With CCSD(T)//ωB97X-D3(BJ), we obtain for the gas-phase reaction e + Ru(CO)$_3$(PH$_3$) → CO⁺ + Ru(CO)$_2$(PH$_3$) + 2e (remark: not checked against measurements; some of this molecule's thresholds have a large triples correction) a 0 K thermochemical limit for the reaction of 15.73 eV.